First-principles data

Within r²SCAN+rVV10, Os(0001) on CeO2(111) (fluorite structure) is found to have a spacing of 1.97 Å. Within r²SCAN+rVV10, TiN(001) deposited on HfO2(111) (baddeleyite type) is found to have a spacing of 1.95 Å. a hexagonal LaZn5(11-21)/orthorhombic SrCaSi(100) stack was studied in r²SCAN+rVV10 (remark: this method failed a lab check: work of separation), where its work of separation equals 1.28 J/m². Within a dielectric-dependent hybrid + spin-orbit coupling, β-Al0.75Ga1.25O3/β-Al0.25Ga1.75O3 on β-Al0.75Ga1.25O3(−201) (remark: this method failed a lab check: barrier for holes) is found to have a hole barrier from the first layer into the second of -0.117 eV. Within r²SCAN, substitutional Si on the Ge site at the GeO2/Ge(001) interface (1.55×10¹⁴ cm⁻²) (remark: an idealized interface; this method failed its lab check) is found to have a segregation energy (from the interior of Ge) of -3.83 eV and a potential step from the dopant (rise of GeO2's bands against Ge's) of -0.02 eV. Ag(111) deposited on Si3N4(0001) (α-silicon nitride type) was studied in r²SCAN+rVV10 with HSE06 band edges, where its electron barrier equals 4.11 eV. Within r²SCAN+rVV10 with HSE06 band edges, hexagonal CdS(10-10) on top of tetragonal LaOF(101) is found to have a valence offset (film less substrate) of 1.26 eV and a conduction offset (film less substrate) of -2.94 eV. the tetragonal La2BiO2(101)/cubic ZnS(110) interface was studied in r²SCAN+rVV10 with HSE06 band edges (remark: this method failed a lab check: a barrier's change between two metals on one substrate), where its electron barrier equals 0.89 eV and its hole barrier equals 2.52 eV. Within r²SCAN+rVV10, R-3m Bi4Se3(0001) on Fd-3m La2Hf2O7(110) is found to have a shortest distance across of 3.01 Å and an interface dipole of 0.24 eV. a film of RhGa on AlGaN2(000-1) was studied in r²SCAN, where its interface energy equals 2.30 J/m². the cubic PtAl(110)/cubic GaSb(110) interface was studied in r²SCAN+rVV10 with HSE06 band edges (remark: this method failed a lab check: a barrier's change between two metals on one substrate), where its electron barrier equals 0.41 eV and its hole barrier equals 0.21 eV. a film of TiS on Ge(111) was studied in r²SCAN, where its interface energy equals 0.80 J/m². a film of HfGe on diamond(111) was studied in r²SCAN with HSE06 band edges (remark: this method failed its lab check), where its electron barrier equals 4.03 eV and its hole barrier equals 1.27 eV. Within r²SCAN+rVV10, P-3m1 Sc2C(0001) on R-3m NaErS2(10-14) (remark: this method failed a lab check: work of separation) is found to have a work of separation of 1.22 J/m². Within r²SCAN+rVV10, a cubic Cu2O(111)/orthorhombic Tl2BeF4(100) stack is found to have a work of separation of 0.63 J/m², a shortest distance across of 1.89 Å and an interface dipole of 0.39 eV. Pb3Zr on amorphous HfO2 was studied in r²SCAN (remark: a learned potential made the glass; this method failed a lab check: effective work function on HfO₂), where its effective work function equals 3.844 eV. a film of SrVO3 on Si(001) was studied in r²SCAN with HSE06 band edges (remark: this method failed its lab check), where its electron barrier equals 0.40 eV and its hole barrier equals 0.72 eV. the GaSe monolayer/Sb(0001) interface was studied in r²SCAN+rVV10, where its unrelaxed work of separation equals 0.208 J/m², its spacing equals 3.585 Å, its work function of the contact equals 4.250 eV and its change of vacuum level on adding the sheet equals -0.094 eV. Al0.1875Ga0.8125Sb/In0.625Ga0.375As0.625Sb0.375, strained to GaSb (001) was studied in HSE06 + spin-orbit coupling, where its electron barrier from the first layer into the second equals -0.779 eV, its hole barrier from the first layer into the second equals 0.203 eV, its calculated first layer's gap equals 0.800 eV and its calculated second layer's gap equals 0.225 eV. Al0.125Ga0.875As/Ge on GaAs(110) was studied in HSE06 + spin-orbit coupling (remark: this method failed a lab check: barrier for electrons), where its electron barrier from the first layer into the second equals -0.055 eV. the amorphous Hf0.6La0.4O1.8/WSe2 monolayer interface was studied in r²SCAN (remark: a learned potential made the glass; this method failed its lab check), where its insulator density equals 7.774 g/cm³ and its insulator's optical permittivity equals 4.109. Within r²SCAN+rVV10, a cubic BN(100)/cubic BaZrO3(100) stack is found to have a work of separation of 2.63 J/m², a shortest distance across of 1.38 Å and an interface dipole of 1.91 eV. InP/In0.5Al0.125Ga0.375As on InP(001) was studied in HSE06 + spin-orbit coupling, where its electron barrier from the first layer into the second equals -0.182 eV, its hole barrier from the first layer into the second equals -0.377 eV, its calculated first layer's gap equals 1.384 eV and its calculated second layer's gap equals 0.825 eV. a cubic BaMoO3(100)/trigonal Te(10-10) stack was studied in r²SCAN+rVV10, where its shortest distance across equals 2.68 Å and its interface dipole equals -1.30 eV. Within HSE06 + spin-orbit coupling, Al0.5Ga0.5As0.6875Sb0.3125/Al0.4375Ga0.5625As0.4375Sb0.5625, strained to InP (001) is found to have an electron barrier from the first layer into the second of 0.120 eV, a hole barrier from the first layer into the second of -0.169 eV, a calculated first layer's gap of 1.333 eV and a calculated second layer's gap of 1.284 eV. hexagonal WS2(0001) on top of cubic GaAs(110) was studied in r²SCAN+rVV10 with HSE06 band edges, where its valence offset (film less substrate) equals -0.33 eV and its conduction offset (film less substrate) equals -0.13 eV. Within r²SCAN+rVV10, P63/mmc C(0001) on R3m InGaZnO4(11-20) (remark: this method failed a lab check: work of separation) is found to have a work of separation of 0.37 J/m². Within r²SCAN+rVV10 with HSE06 band edges, the MoTe2 monolayer/NbC(100) interface (remark: this method failed a lab check: a barrier's change between two contacts, against spectra) is found to have an electron barrier of 0.249 eV and a hole barrier of 1.127 eV. Within r²SCAN+rVV10, R-3m KLaS2(10-14) on Ia-3d Y3Al5O12(100) is found to have a work of separation of 1.04 J/m², a shortest distance across of 2.17 Å and an interface dipole of -0.77 eV. Within HSE, Ge(001)/TiGe2(010) heterointerface with S atoms occupying Ge sites (1.24×10¹⁴ cm⁻²) (remark: the contact is strongly strained; an idealized interface; the same calculation in r2SCAN failed its lab check) is found to have an energy relative to the main interface site (in place of Ge, in the interior of Ge) of 3.28 eV, an energy relative to the main interface site (in place of Ge, in the third atomic layer of Ge) of 1.96 eV, an energy relative to the main interface site (in place of Ge, in the first atomic layer of TiGe2) of 0.00 eV and an energy relative to the main interface site (in place of Ge, in the interior of TiGe2) of 1.29 eV. Within r²SCAN+rVV10, Ca(001) deposited on TaN(10−10) (tungsten carbide type) (remark: this method failed its lab check) is found to have a work of separation of 1.83 J/m², a work of adhesion (at most twice the metal's surface energy) of 1.10 J/m² and a contact angle of 0 degrees. Within r²SCAN, amorphous HfO2 with a Bi3Fe overlayer (remark: a learned potential made the glass; this method failed a lab check: effective work function on HfO₂) is found to have an effective work function of 4.366 eV.